Simulation summary

At the PET-OMAD-S (machine-learned potential) level, TeO2 (Fdd2, no. 43) shows a lowest Γ-point phonon frequency excluding acoustic modes (imaginary reported as negative) of 140.2 cm-1.
According to DFT-r2SCAN, Nb2CrZn (P4/mmm, no. 123) (cell parameters taken from Nb2MoZn) has a lowest Γ-point phonon frequency excluding acoustic modes (imaginary reported as negative) of 112.7 cm-1.